DFT results

- aqueous-phase [Sr(C4H4O6)(H2O)6], dodecahedral, singlet, ligand bound by 2 carboxyl O, protonated at alcohol O ×2; ligand, in any protonation state: L-tartrate: ωB97M-V/SMD//B3LYP-D4 with no outer waters intrinsic atomic orbital charge on Sr 1.77 e, intrinsic atomic orbital charge on the L-tartrate ligand -1.77 e, mean intrinsic atomic orbital charge per water ligand 0.00 e, intrinsic atomic orbital charge on the most positive H 0.423 e